Computed values

wurtzite MgTe, molybdenum-on-magnesium substitution (Mo_Mg), 1 in 24 by r²SCANh => calculated gap between filled and empty levels 1.203 eV, net spin moment of the cell 4 μB, largest spin moment on one atom 3.131 μB
Al5P4Sb (Cm), neutral P vacancy (site 3 of 4), 30-atom cell by rev-vdW-DF2 => calculated gap between filled and empty levels 0.000 eV
ordered In0.75Al0.25As (P-4m2), neutral arsenic vacancy defect (Vac_As) (next to 2 Al and 2 In), 32-atom cell by PBEsol => calculated gap between filled and empty levels 0.000 eV
kesterite Cu2ZnSnSe4 (I-4), Ir substituting for Cu (site 1 of 2), 1 in 10 by PBEsol => calculated gap between filled and empty levels 0.000 eV
In6AlP2As5 (Cm), neutral indium-on-phosphorus antisite (In_P) (next to 4 In), 42-atom cell by HSE06 (remark: doubtful: the moment doesn't fit the electron count, so bands are partly filled on this k-mesh) => calculated gap between filled and empty levels 0.000 eV, net spin moment of the cell 1 μB, largest spin moment on one atom 0.126 μB
Y4Sb3Bi (Pm-3m) by B3LYP => calculated gap between filled and empty levels 0.000 eV
cotunnite HfO2 (Pnma), tungsten-on-hafnium substitution (W_Hf), 1 in 8 by DD-PBE0 => calculated gap between filled and empty levels 2.337 eV, net spin moment of the cell 2 μB, largest spin moment on one atom 1.037 μB
Ba2V3O9 (P21), phosphorus-on-vanadium substitution (P_V) (site 1 of 3), 1 in 6 by HSE06 => calculated gap between filled and empty levels 2.883 eV, net spin moment of the cell 2 μB, largest spin moment on one atom 0.785 μB